Calculated properties

Task: estimate the r2SCAN result for Mn17Fe12 [I-43m].
Answer: mean atomic volume 13 A^3/atom

Task: estimate the r2SCAN result for LaFe₆Pd₂InSb₂₄ [R-3, No. 148].
Answer: mean atomic volume 23 A^3/atom